Task: estimate the HISS result for an O vacancy with added Se near the interface of amorphous SiO2 on amorphous InGaZnO4 (model 2) (1.2 Å into the amorphous InGaZnO4 from interface 1) (remark: one site in one model; shallow levels aren't counted; its depth differs with its charge).
Answer: q(EF = E_VBM), a-InGaZnO4 2 e and q at EF = E_CBM of amorphous InGaZnO4 0.00 e

Q: What does TASK give for an O vacancy with added S near the interface of amorphous Al2O3 on amorphous InGaZnO4 (6.4 Å into the amorphous InGaZnO4 from interface 1) (remark: one site in one model; shallow levels aren't counted; its depth differs with its charge)?
A: The q(EF = E_VBM), a-InGaZnO4 is 2 e and the q at EF = E_CBM of amorphous InGaZnO4 is 0.00 e.